| crystal | space group | system | functional | remark | result |
|---|---|---|---|---|---|
| RbV3O8 | P21/m | holes | r2SCAN with spin–orbit coupling | The holes are so heavy that they may hop rather than move in bands, which the calculation assumes | Seebeck coefficient at 600 K (doping 1e+18 per cm³) 809 μV/K; Seebeck coefficient at 600 K (doping 1e+19 per cm³) 611 μV/K; Seebeck coefficient at 600 K (doping 1e+20 per cm³) 412 μV/K; Seebeck coefficient at 600 K (doping 1e+21 per cm³) 213 μV/K |
| Ba2ScGaTe5 | Cmc21 | - | r2SCAN+rVV10 and r2SCAN | - | strongest infrared line 155 cm-1; strongest infrared line's intensity 764 km/mol; total infrared intensity 2108 km/mol; highest polar longitudinal frequency 240 cm-1 |
| Bi2OS2 | Cmc21 | electrons | HSE06 with spin–orbit coupling | - | highest power factor over relaxation time (300 K) 3.8 ×10¹⁰ W/(m K² s); highest power factor over relaxation time (600 K) 14 ×10¹⁰ W/(m K² s); highest power factor over relaxation time (900 K) 25 ×10¹⁰ W/(m K² s) |
| Ba7Ti2Nb4O21 | R-3m | temp. 600 K | r²SCAN | - | lattice thermal conductivity within one 100 nm grain (a) 1.9 W/(m K); lattice thermal conductivity within one 100 nm grain (b) 1.9 W/(m K); lattice thermal conductivity within one 100 nm grain (c) 1.4 W/(m K) |
| (H3O)2ZrF6 | C2/c | holes | HSE06 with spin–orbit coupling | The holes are so heavy that they may hop rather than move in bands, which the calculation assumes | highest power factor over relaxation time (300 K) 7.2 ×10¹⁰ W/(m K² s); highest power factor over relaxation time (600 K) 7.4 ×10¹⁰ W/(m K² s); highest power factor over relaxation time (900 K) 7.1 ×10¹⁰ W/(m K² s) |
| wolframite-type nickel molybdate | - | temp. 600 K | r2SCAN+U | - | cubic forces at classical thermal displacements percent of harmonic 20; four phonon percent of heat carrying phonons scattering 10; tunnelling percent of conductivity 14 |
| Ag2HgSnTe2S2 | C2 | - | r2SCAN+rVV10 | - | nearest neighbours (Sn–S) 2.43 Å; nearest neighbours (Ag–S) 2.50 Å; nearest neighbours (Hg–S) 2.65 Å; nearest neighbours (Sn–Te) 2.77 Å |
| Ba2TaO4 | I4/mmm | - | r²SCAN | - | superconducting temperature at other mu star (0.10) 0.56 K; superconducting temperature at other mu star (0.16) 0.00 K |
| MgNi2O3 | Immm | - | r2SCAN+U | - | volume 9.2 Å³/atom |
| CdBe4Te5 | I-4m2 | - | r2SCAN and r2SCAN+rVV10 | - | largest Pockels coefficient 1.36 pm/V; largest n3r 25.9 pm/V; largest n3r over the permittivity along the field 2.86 pm/V |
| NH4(HF)4F | I41/a | - | r2SCAN+rVV10 | - | isochoric specific heat at 298 K 1.50 J/(g K) |
| Zr3O | P6322 | - | r²SCAN | - | resistivity rise at 300 K 0.37 % per K; resistivity at 77 K 17 μΩ cm; resistivity of 8nm wire along best of three axes at 300 K 72 μΩ cm; current weighted mean free path at 300 K 2.3 nm; Drude lifetime at 300 K 7.3 fs; electronic thermal conductivity by Wiedemann Franz at 300 K 6.6 W/(m K) |